Relaxed structures from a DFT study of the aqueous cleavage of the P-O bond of PO(OH)2-OPO(OH)2 (a cluster model of phosphosilicate glass) by HF with H3O⁺; 3 further explicit waters, its parts already together

They can include metastable forms and fragments. Learned potentials proposed many of the starting structures.

An intermediate (1 F, 14 H, 11 O and 2 P atoms, charge +1, singlet), relaxed in B3LYP-D4 in a continuum of water:
28
pbc="F F F"
O -1.452 2.471 1.576
P -1.658 0.974 1.219
O -0.773 0.055 2.119
O -3.143 0.722 1.545
O -1.298 0.72 -0.239
P 0.12 -0.179 -1.12
O 0.536 -0.892 0.156
O 0.725 1.223 -1.501
O -1.07 -0.747 -2.017
F 1.252 -0.914 -2.103
O 2.692 -2.096 0.564
O -4.003 -1.664 1.549
O 4.001 -1.508 -1.51
O 0.101 3.52 -0.22
H -0.127 -0.445 1.511
H -3.471 -0.262 1.55
H 0.386 2.028 -1.024
H -0.748 -1.302 -2.749
H 3.283 -1.1 -2.028
H 2.538 -3.058 0.591
H 0.922 3.944 0.082
H 1.776 -1.621 0.382
H -3.717 -2.156 2.336
H -3.652 -2.167 0.795
H 4.655 -0.803 -1.374
H 3.299 -1.886 -0.26
H -0.827 2.962 0.944
H -0.347 4.181 -0.775

The products' complex (1 F, 14 H, 11 O and 2 P atoms, charge +1, singlet), relaxed in B3LYP-D4 in a continuum of water:
28
pbc="F F F"
O 1.354 0.874 1.019
P 0.4 0.803 2.274
O -1.037 1.209 1.815
O 0.909 2.027 3.114
O 0.469 -0.514 2.966
P 0.648 -2.549 0.213
O 0.384 -2.746 1.727
O 1.669 -1.512 -0.095
O -0.681 -2.435 -0.573
F 1.138 -3.958 -0.237
O 0.68 1.824 -1.473
O -2.099 -0.365 -0.004
O 1.764 -0.181 -2.493
O -1.863 1.49 -1.966
H -1.486 0.571 1.17
H 0.419 2.219 3.934
H 1.574 -0.023 0.617
H -1.261 -1.611 -0.367
H 1.819 -0.77 -1.703
H 0.829 1.67 -0.506
H -0.315 1.739 -1.654
H -2.417 2.28 -1.841
H -2.122 0.263 -0.773
H -3.021 -0.614 0.174
H 2.68 -0.028 -2.777
H 1.159 1.01 -1.957
H 0.421 -1.88 2.28
H -2.017 1.207 -2.883
